tetragonal Ta7Mo (P4/mmm, no. 123); DFT (r2SCAN); unit-cell edge length a: 4.638 Å; c-axis lattice parameter: 6.581 Å
AgZn3InS5 (P1), Sb substituting for S (site 2 of 10), 1 in 20; hybrid DFT (HSE06); unit-cell edge length a: 6.524 Å; lattice constant b: 6.808 Å; c-axis lattice parameter: 10.55 Å; average distance from the dopant site to its 4 nearest neighbors: 2.616 Å; change in cell volume per atom: 1.912 %
Sc2S3 (Fddd), Ge substituting for S (site 2 of 2), 1 in 24; DFT (r2SCAN); unit-cell edge length a: 7.449 Å; lattice constant b: 10.40 Å; c-axis lattice parameter: 22.18 Å; average distance from the dopant site to its 4 nearest neighbors: 2.797 Å; change in cell volume per atom: 0.543 %
monoclinic YPdGe2 (P2_1/m, no. 11); DFT (r2SCAN); unit-cell edge length a: 4.040 Å; lattice constant b: 4.276 Å; c-axis lattice parameter: 9.205 Å; volumetric mass density: 7.289 g cm⁻³; mean nearest-neighbour (NN) spacing: 2.634 Å; conventional unit cell angle β: 102.7 deg
monoclinic ZrSn2S4Se2 (C2/m, no. 12); HSE06+D3; unit-cell edge length a: 14.12 Å; lattice constant b: 3.700 Å; c-axis lattice parameter: 8.829 Å; volumetric mass density: 4.602 g cm⁻³; mean nearest-neighbour (NN) spacing: 2.584 Å; conventional unit cell angle β: 105.8 deg
tetragonal Sc5CSe4 (I4/m, no. 87); DFT (r2SCAN); unit-cell edge length a: 8.465 Å; c-axis lattice parameter: 5.311 Å
benitoite-type BaSi4O9, point defect Co_{Si} (6-fold site), 1 in every 8 substituted; DFT (r2SCAN); unit-cell edge length a: 6.570 Å; c-axis lattice parameter: 9.564 Å; average distance from the dopant site to its 6 nearest neighbors: 1.929 Å; change in cell volume per atom: 3.862 %
Ca2MgS3 (P-3m1), Se substituting for S (next to 6 Ca), 1 in 12; DFT (r2SCAN); unit-cell edge length a: 3.927 Å; c-axis lattice parameter: 9.626 Å; average distance from the dopant site to its 6 nearest neighbors: 2.865 Å; change in cell volume per atom: 1.129 %
tetragonal Pt2Ag3 (P4_2/m, no. 84); DFT (r2SCAN); unit-cell edge length a: 6.369 Å; c-axis lattice parameter: 4.034 Å; volumetric mass density: 14.48 g cm⁻³; mean nearest-neighbour (NN) spacing: 2.778 Å; shortest interatomic contact: 2.709 Å
tetragonal TiSiC2 (P-4m2, no. 115), point defect P_{C}, x_P = 12.5%; DFT (r2SCAN); unit-cell edge length a: 3.252 Å; c-axis lattice parameter: 4.752 Å; average distance from the dopant site to its 4 nearest neighbors: 2.281 Å; change in cell volume per atom: 7.030 %
rhombohedral CaPS3 (R-3, no. 148); HSE06+D3; unit-cell edge length a: 6.504 Å; c-axis lattice parameter: 19.90 Å; volumetric mass density: 2.286 g cm⁻³; mean nearest-neighbour (NN) spacing: 2.184 Å; average interlayer distance d: 6.632 Å
monoclinic Cd2ZnTe3 (C2, no. 5), point defect Bi_{Cd} (site 1 of 3), x_Bi = 8.33%; DFT (r2SCAN); unit-cell edge length a: 14.44 Å; lattice constant b: 6.379 Å; c-axis lattice parameter: 9.196 Å; average distance from the dopant site to its 4 nearest neighbors: 3.116 Å; change in cell volume per atom: 1.261 %
Ru4Rh3Co5 (P3m1); DFT (r2SCAN); unit-cell edge length a: 2.649 Å; c-axis lattice parameter: 24.92 Å
trigonal Sc3Ir2Co (P-3m1, no. 164), point defect Zr_{Sc} (next to 1 Co and 7 Ir), x_Zr = 5.56%; DFT (PBEsol); unit-cell edge length a: 4.479 Å; c-axis lattice parameter: 10.95 Å; average distance from the dopant site to its 8 nearest neighbors: 2.736 Å; change in cell volume per atom: 0.640 %
Pb3CdSeTe3 (Cm); hybrid DFT (HSE06); unit-cell edge length a: 14.78 Å; lattice constant b: 4.431 Å; c-axis lattice parameter: 7.930 Å; volumetric mass density: 7.724 g cm⁻³; mean nearest-neighbour (NN) spacing: 2.991 Å; conventional unit cell angle β: 98.10 deg
hexagonal Ti4AlSiN2 (P-6m2, no. 187); DFT (r2SCAN); unit-cell edge length a: 2.976 Å; c-axis lattice parameter: 13.20 Å; volumetric mass density: 4.505 g cm⁻³; mean nearest-neighbour (NN) spacing: 2.242 Å; shortest interatomic contact: 2.071 Å